DFT results

## amorphous SiO2 with 4.1 F per nm², etch step (*O)2SiF2 + H(g) → (*O)SiF2• + *OH (H• breaking the Si-O back bond, from the O side), at a site with one Si that starts bonded to F at 1.56, F at 1.58, O at 1.60 and O at 1.61 Å, whose 1.61 Å bond breaks, 1.45 nm² cell
r2SCAN+rVV10 results
remark: one edge is a state of the slab's back; one patch of a glass that a learned potential made; one site of one small amorphous model; the surface is metastable, as it has a lower form
calculated initial thin-slab band gap including surface states: 6.49 eV

## H/Ge(100)-(2×1) with H-Ge-Ge-H dimers, etch step (*Ge)2(*GeH)GeH + Br(g) → (*Ge)2(*GeH)Ge• + HBr(g) (Br• taking H), 1.28 nm² surface cell
HSE06-D3(BJ)//r2SCAN+rVV10 results
remark: its k-points omit Γ, so the gap may be too wide; the path is probably at a poor site
calculated thin-slab E$_{gap}$ incl. surface states after reaction and desorption of any volatile product: 1.09 eV
position of the slab's highest occupied electronic level after the step and loss of any gaseous product (vacuum level set to zero): -5.12 eV
slab LUMO energy vs. vacuum after reaction, with any gas-phase product removed: -4.02 eV

## H-terminated Si(110) (one H per surface Si atom), etch step (*Si)(*SiH)SiI2 + I2(g) → (*Si)SiI3 + *SiHI (I2 breaking the Si-Si chain bond; once the site has reacted with 1 HI), 1.25 nm² surface cell
HSE06-D3(BJ)//r2SCAN+rVV10 results
remark: its k-points omit Γ, so the gap may be too wide
calculated initial thin-slab band gap including surface states: 2.21 eV
HOMO level of the slab before the etch step (E$_{vac}$ = 0): -5.83 eV
lowest unoccupied orbital energy of the initial slab on the absolute vacuum scale: -3.62 eV

## β-Si$_3$N$_4$(0001) surface with 6.0 NH$_2$/nm² and 6.0 NH/nm², reaction N-H* + N-Ga(NH2)2* → (N)2Ga(NH2)* + NH3 (condensation; following N-H* + GaMe3 → N-GaMe2* + CH4 and then N-GaMe2* + NH3 → N-GaMe(NH2)* + CH4 and then N-GaMe(NH2)* + NH3 → N-Ga(NH2)2* + CH4; the grafted Ga is bonded to one N and one NH2 of the surface), 1.50 nm² supercell
HSE06-D3(BJ)//r2SCAN+rVV10 results
remark: the saddle covers only part of the step
calculated band gap of the thin slab at the transition state (surface states included): 3.62 eV